With HSE06, we obtain for Ga2B3NSb4 [R3m] (remark: doubtful: it includes the strain energy of another functional's geometry) an E_f of 0.58 eV/atom.
With rVV10, we obtain for CH7In3O [P-1] an E_f of 0.21 eV/atom.